Simulation summary

cubic diamond (C), chromium at a substitutional site (Cr_{C}), charge 0, spin 1, about Td symmetry, nucleus: C with 4 C at 1.54 to 1.55 Å, 4.38 Å from the atom with the most spin, mean of 12 alike; HSE06; ¹³C hyperfine tensor eigenvalue with the smallest absolute value: 0.03 MHz; intermediate-magnitude principal value of the ¹³C hyperfine tensor: 0.06 MHz; ¹³C hyperfine tensor eigenvalue with the largest absolute value: 0.71 MHz; core polarisation term of the ¹³C isotropic HFCC: -0.01 MHz
4H-SiC (space group P6_3mc), calcium replacing silicon (Ca_{Si}), 4H polytype, charge 0, spin 1, on the quasi-cubic site of Si, about Cs symmetry, nucleus: C with 4 Si at 1.87 to 1.90 Å, 2.78 Å from the atom with the most spin, mean of 2 alike; HSE06; ¹³C hyperfine tensor eigenvalue with the smallest absolute value: 6.28 MHz; intermediate-magnitude principal value of the ¹³C hyperfine tensor: 6.39 MHz; ¹³C hyperfine tensor eigenvalue with the largest absolute value: 15.0 MHz; core polarisation term of the ¹³C isotropic HFCC: -2.92 MHz